{"compound": "diffusion of the interstitial H along the Σ5 (310)[001] symmetric tilt grain boundary in L12 Al3Sc", "method": "PBEsol", "remark": "not checked against measurements", "defect segregation energy, E_seg, from the Al3Sc bulk to the boundary (negative for attraction) [eV]": -0.71}
{"compound": "diffusion of the interstitial F along the coincidence interface of Al3Sc(111) with O-terminated α-quartz SiO2(0001)", "system": "commensurate 3:4 interface supercell, rotated 30°, SiO2 strained 1.7%/1.7%", "method": "RPBE", "remark": "the same calculation in r2SCAN missed its lab check; an idealized interface; a lower structure may exist", "defect segregation energy, E_seg, from the Al3Sc bulk to the boundary (negative for attraction) [eV]": -3.31}